Calculations on Fe7Al3 in C2/m with r²SCAN yield an elongation of the crystal's equilibrium form of 1.011, a Wulff shape flatness of 1.01, a fraction of the Wulff shape covered by the predominant {hkl} family of 29 %, a surface energy weighted by Wulff facet area fractions of 2.14 J/m^2, a formation energy ΔE_f for a 5 nm crystallite of 0.035 eV atom⁻¹ and a sphericity (Wulff construction) of 0.94.
Calculations on La3Pd7Ge4 in C2/m with r²SCAN yield a net magnetic moment μ of 0.00 μB per atom.
Calculations on monoclinic In5Co2Ti2Zr2 in P2/m with r²SCAN yield a largest site-resolved magnetic moment of 1.03 μB, a magnetization of 0.00 T, an absolute spin polarisation at the Fermi level of 0.00 % and a FM stabilisation energy against the most favourable competing order of -31 meV per magnetic atom.
Calculations on monoclinic W2SmCsO8 in C2/c with r²SCAN (remark: 4f moments left out) yield a net magnetic moment μ of 0.00 μB per atom.
Calculations on TiS in P63/mmc with r²SCAN yield a computed VBM–CBM gap of 0.00 eV.
Calculations on orthorhombic Sn2Pd3Sb in Cmcm with r2SCAN+rVV10 yield an average volume per atom of 20.0 Å³/atom.
With r²SCAN, we obtain for monoclinic Nb2InO6 in C2/m a calculated density of 5.41 g/cm^3, a formation energy with respect to competing phases of 109 meV atom⁻¹, an E_coh per atom of 6.10 eV atom⁻¹ and a Fermi-level density of states of 0.35 per eV per atom.
With r2SCAN+rVV10, against HSE06's band edges, we obtain for F on the Se site (F_Se) in orthorhombic silicon(IV) selenide a donor level below the CBM of 1.64 eV, an E_A − E_V of 1.80 eV and an ionisation energy of the defect's deepest level with respect to the closer band edge of 0.98 eV.
With the study of a defect (r2SCAN+rVV10, against HSE06's band edges), we obtain for interstitial Cu (Cu_i) in monoclinic Bi3SbTe6 in P2_1/m a defect formation energy for a midgap Fermi level, minimized over the allowed atomic chemical potentials of 0.11 eV and an energy to form the interstitial from its elemental reservoir at a mid-gap Fermi level of 0.11 eV.
Calculations on a (110)-oriented surface of cubic Ir2HfMg in Fm-3m with GGA-PBEsol yield a surface energy per unit area of 2.30 J/m^2.
With r²SCAN, we obtain for rhombohedral AgPt4 in R-3m an E_f of -0.01 eV atom⁻¹.
With r²SCAN, we obtain for LaSnGe in Cmcm a calculated density of 6.64 g/cm^3, an E_coh per atom of 4.43 eV atom⁻¹ and a Fermi-level density of states of 0.464 per eV per atom.
Calculations on orthorhombic Cd3SrO4 in Cmmm with HSE yield a computed lowest direct bandgap of 1.43 eV, a computed SOC-corrected band gap of 1.43 eV, a calculated density of 7.29 g/cm^3 and a formation energy with respect to competing phases of 20 meV atom⁻¹.
Calculations on rhombohedral UNaCl6 in R3 with r2SCAN+rVV10 yield an average volume per atom of 28.9 Å³/atom.
Calculations on tetragonal CuCaO2 in P4/mmm with r2SCANh yield an average volume per atom of 11.6 Å³/atom.
Calculations on tetragonal Nb2Mg3O8 in I4_1/a with the study of doping limits (r2SCAN, against HSE06's band edges) yield an n-type doping limit (E_CBM − E_F) of 1.02 eV.